Computed values

We ran hybrid DFT (HSE06) on CrFeCoSn (F-43m) (remark: doubtful: the result may have an error that comes from the set-up or the analysis) and found that its lowest optical phonon at the zone centre (negative if imaginary) is -429.0 cm⁻¹.

We ran rVV10 on SnCl3 (C2/m, no. 12) and found that its lowest optical phonon at the zone centre (negative if imaginary) is 30.25 cm⁻¹.

When kesterite Ag2ZnSiS4 (+1.6% strain along [110], no Poisson relaxation) is calculated with hybrid DFT (HSE06), the lowest optical phonon at the zone centre (negative if imaginary) is 37.12 cm⁻¹.

We ran hybrid DFT (HSE06) on TiPtCuIn (F-43m, no. 216) (lattice fixed to that of TiNiCuIn) and found that its lowest optical phonon at the zone centre (negative if imaginary) is 131.5 cm⁻¹.

We ran Hartree-Fock on thiogallate-type cadmium aluminum selenide and found that its lowest optical phonon at the zone centre (negative if imaginary) is 72.58 cm⁻¹.

We ran DFT (LDA) on ordered PbSe0.5Te0.5 (Pmm2, no. 25) (uniaxial strain ∥ [010]: +2.4%) and found that its lowest optical phonon at the zone centre (negative if imaginary) is -54.83 cm⁻¹.

When K2LiOCl (P4/mmm, no. 123) is calculated with DFT-PBEsol, the lowest optical phonon at the zone centre (negative if imaginary) is 72.81 cm⁻¹, the mean electronic relative permittivity is 2.820, the mean lattice thermal conductivity at 300 K is 3.839 W/(m K), the lattice thermal conductivity across the c axis at 300 K is 1.796 W/(m K), the lattice thermal conductivity along the c axis at 300 K is 7.924 W/(m K) and the mean lattice thermal conductivity at 300 K with a single isotope of each element is 3.922 W/(m K).

When TeSe2 (C2, no. 5) (uniaxial strain ∥ [010]: -3%) is calculated with HSE06+D3, the lowest optical phonon at the zone centre (negative if imaginary) is 99.43 cm⁻¹.

When Sb3AlNAs3 (Cm) is calculated with DFT (r2SCAN) (remark: doubtful: it relaxed to a cell whose proportions differ from the given one's by over 8%), the lowest optical phonon at the zone centre (negative if imaginary) is 29.35 cm⁻¹.

When BaCaMgTe3 (Cmcm, no. 63) ((100) plane strained biaxially by +3%) is calculated with DFT-PBEsol, the lowest optical phonon at the zone centre (negative if imaginary) is 23.56 cm⁻¹, the mean electronic relative permittivity is 6.567 and the long-wavelength refractive index (mean over directions) is 2.562.

We ran DFT-PBEsol on VNi2Si3 (P-4m2, no. 115) and found that its lowest optical phonon at the zone centre (negative if imaginary) is 168.9 cm⁻¹.

When M'-YTaO4 (P2/c) (+3% shear strain between [010] and [100]) is calculated with DFT (r2SCAN), the lowest optical phonon at the zone centre (negative if imaginary) is 118.1 cm⁻¹.

When AuInBi (P63mc) is calculated with PET-OMat-S (machine-learned potential), the lowest optical phonon at the zone centre (negative if imaginary) is 20.10 cm⁻¹.

We ran DFT-PBEsol on Ruddlesden-Popper strontium orthotitanate (I4/mmm, no. 139) ((110) biaxial strain, ε_∥ = +1.5%, ε_⊥ = 0) and found that its lowest optical phonon at the zone centre (negative if imaginary) is 97.94 cm⁻¹.

When ordered InP0.2As0.8 (I-4, no. 82) is calculated with DFT (r2SCAN), the lowest optical phonon at the zone centre (negative if imaginary) is 63.10 cm⁻¹, the mean lattice thermal conductivity at 300 K is 28.07 W/(m K), the lattice thermal conductivity across the c axis at 300 K is 27.98 W/(m K), the lattice thermal conductivity along the c axis at 300 K is 28.27 W/(m K) and the mean lattice thermal conductivity at 300 K with a single isotope of each element is 28.13 W/(m K). Measurements on InP0.2As0.8 (alloy, F-43m) find a thermal conductivity of 15 W/(m K) (polycrystal, 300 K, melt-grown).

We ran PET-OMat-S (machine-learned potential) on AuSnBi (P3m1, no. 156) and found that its lowest optical phonon at the zone centre (negative if imaginary) is 74.20 cm⁻¹.